Calculated properties

## Fe31Pd32P (I4/mmm)
r2SCAN meta-GGA results
shear modulus: 69 GPa
Young's modulus: 183 GPa

## Cu8CoAl15O32 (C2/m)
r2SCAN+U results
shear modulus: 95 GPa
Young's modulus: 247 GPa

## Fe3CrV4O16 (C2)
r2SCAN+U results
shear modulus: 56 GPa
Young's modulus: 149 GPa

## Er₂Ni₁₂Ge₇ (P-6)
r2SCAN meta-GGA results
shear modulus: 52 GPa
Young's modulus: 140 GPa

## Y3Ni2Al9 (Immm)
r2SCAN meta-GGA results
shear modulus: 68 GPa
Young's modulus: 163 GPa

## Cu3Pt3S8 (R-3m)
r2SCAN meta-GGA results
shear modulus: 27 GPa
Young's modulus: 71 GPa

## Pb₂ZrTiO₆ (P4mm)
r2SCAN+U results
shear modulus: 47 GPa
Young's modulus: 123 GPa
measured: PbZr0.5Ti0.5O3 (alloy): shear modulus 30 GPa (ceramic, sample possibly porous)

## pabstite (BaSnSi₃O₉)
DFT-LDA results
shear modulus: 52 GPa
Young's modulus: 136 GPa

## Ti3Cu2 (I4/mmm)
r2SCAN+rVV10 results
shear modulus: 57 GPa
Young's modulus: 150 GPa

## ZrMoO4 (P2/c)
r2SCAN meta-GGA results
shear modulus: 69 GPa
Young's modulus: 187 GPa

## Mn3GaC (Pm-3m)
r2SCAN meta-GGA results
shear modulus: 70 GPa
Young's modulus: 174 GPa

## half-Heusler FeTiTe
r2SCAN+rVV10 results
shear modulus: 85 GPa
Young's modulus: 217 GPa

## Zr₆Ti₁₂O (R-3m)
r2SCAN meta-GGA results
shear modulus: 44 GPa
Young's modulus: 116 GPa

## GaAl₂P₃ (P3m1)
r2SCAN meta-GGA results
shear modulus: 53 GPa
Young's modulus: 134 GPa

## ThBC (P4₁22)
r2SCAN meta-GGA results
shear modulus: 77 GPa
Young's modulus: 193 GPa

## BeGa₂S₄ (I-42m)
r2SCAN meta-GGA results
shear modulus: 40 GPa
Young's modulus: 99 GPa